{"formula": "NbW2Mo", "sg": "F-43m", "xc": "PET-OMAD-S (machine-learned potential)", "lowest optical phonon at the zone centre (negative if imaginary) [cm⁻¹]": 172.1}
{"formula": "PdAuZn10", "sg": "C2/m", "xc": "PBEsol", "lowest optical phonon at the zone centre (negative if imaginary) [cm⁻¹]": 48.79}
{"formula": "SrAgO2", "sg": "P4/mmm", "case": "under uniaxial strain of +1.6% in the [001] direction", "xc": "HSE06", "lowest optical phonon at the zone centre (negative if imaginary) [cm⁻¹]": 97.35}
{"formula": "NaLiSeO4", "sg": "F-43m", "xc": "PBEsol", "lowest optical phonon at the zone centre (negative if imaginary) [cm⁻¹]": -147.5, "mean electronic relative permittivity": 2.176, "long-wavelength refractive index (mean over directions)": 1.475, "birefringence (extraordinary less ordinary index)": 0.000}